Simulation summary

- Ga2 In1 N3 (space group P2₁/m): GGA-PBEsol average bond length from Ga to its 6 closest atoms 2.224 Å
- Ga1 In1 N8 Sc4 Y2 (space group Fmm2): GGA-PBEsol average bond length from Ga to its 6 closest atoms 2.284 Å
- Ga2 N5 Sc3 (space group C2/m): GGA-PBE average bond length from Ga to its 6 closest atoms 2.197 Å
- CdInGaO4 (space group Imma): GGA-PBE average bond length from Ga to its 6 closest atoms 2.057 Å
- Al1 Ga1 N10 Sc6 Y2 (space group P1): GGA-PBEsol average bond length from Ga to its 6 closest atoms 2.246 Å
- MnFeAlGaF10 (space group Cm): GGA-PBE average bond length from Ga to its 6 closest atoms 1.900 Å, average bond length from Al to its 6 closest atoms 1.834 Å
- Al1 Ga1 N5 Sc3 (space group Imm2): GGA-PBE average bond length from Ga to its 6 closest atoms 2.167 Å
- Ga2 In3 N8 Y3 (space group Cm): LDA average bond length from Ga to its 6 closest atoms 2.227 Å